We ran hybrid DFT (HSE06) on a C dangling bond (backed by three Si, a C adatom over a second-layer C) with N in place of the C near the interface of SiO2 on the polar faces of 4H-SiC (0.4 Å into the amorphous SiO2 from interface 1, the Si face (0001) of 4H-SiC against SiO2) (remark: one site in one model) and found that its integrated spin density in charge state +1 is 1 Bohr magnetons, its distance from the N atom to its nearest bonded neighbor, Si, in the +1 charge state is 1.811 Å, its q_IAO(N), charge state +1 is -0.75 e and its peak single-atom spin from Hirshfeld population analysis, on N, in the +1 charge state is 0.71 Bohr magnetons. When a Ge dangling bond (backed by two O and one Ge) with added F near the interface of GeO2 on Ge(001) (model 2) (z = 1.2 Å into amorphous GeO2, with z = 0 at interface 1) is calculated with hybrid DFT (HSE06) (remark: one site in one model), the integrated spin density in charge state 0 is 0.00 Bohr magnetons, the distance from the F atom to its nearest bonded neighbor, Ge, in the 0 charge state is 1.73 Å and the q_IAO(F), charge state 0 is -0.51 e. When V_O defect in the interface region of a-Al2O3 on a-In3GaZn2O8 (mixed Ga/In/Zn coordination (1/2/1), 3.9 Å inside a-In3GaZn2O8 from interface 1) is calculated with hybrid DFT (HSE06) (remark: one site in one model; the defect moves or rebonds away from this site), the integrated spin density in charge state +2 is 0.00 Bohr magnetons and the shortest distance between neighboring atoms across the vacancy, Ga-Zn, charge state +2 is 2.90 Å. When near-interface N vacancy in SiO2/GaN(1-100) (0.6 Å deep in GaN from interface 2, site coordinated by 3 Ga and 1 Si) is calculated with hybrid DFT (HSE06) (remark: one site in one model; the defect moves or rebonds away from this site), the integrated spin density in charge state +3 is 0.00 Bohr magnetons and the minimum gallium–gallium separation across the vacancy in the +3 charge state is 3.07 Å.